DFT results

O8 Sn1 Ti3 in Immm by revTPSS (remark: doubtful: it includes the strain energy of another functional's geometry) => energy of mixing from SnO2 and TiO2 in the P42/mnm structure 26.02 meV/atom